Calculated properties

| Compound | Space group | Method | Conduction-band effective mass [m₀] |
|---|---|---|---|
| Eu2YTaO7 | Cmcm, orthorhombic | r2SCAN | 11.00 |
| RuSeS | P2_13, cubic | r2SCAN | 0.37 |
| KBrF2 | R-3m, rhombohedral | r2SCAN | 1.20 |
| Dy3NiGaSe7 | P6_3, hexagonal | r2SCAN | 6.20 |
| C2H6NI2 | P-1, triclinic | r2SCAN+rVV10 | 2.10 |
| Cs2CuVSe4 | Fddd, orthorhombic | r2SCAN+rVV10 | 2.90 |
| CaNb3O6 | Immm, orthorhombic | r2SCAN | 1.70 |
| Na2MgSe2 | Ibam | r2SCAN+rVV10 | 0.25 |
| K2SnTeO6 | R3 | r2SCAN | 0.49 |
| AgTaP2O6(P2O7) | P2_12_12_1, orthorhombic | r2SCAN | 9.80 |
| manganese uranate | Cmmm, orthorhombic | r2SCAN+U | 9.80 |
| RbAgCoCl4 | P2_1/m, monoclinic | r2SCAN+U+rVV10 | 17.00 |
| C16H12N2NiO5 | P-1, triclinic | r2SCAN+rVV10 | 5.60 |
| K2Pb2Ti2O7 | P-3, trigonal | r2SCAN | 0.73 |
| C14H14N2O4Zn | P-1, triclinic | r2SCAN+rVV10 | 5.80 |
| CuZnCl4 | P-1 | r2SCAN+rVV10 | 8.40 |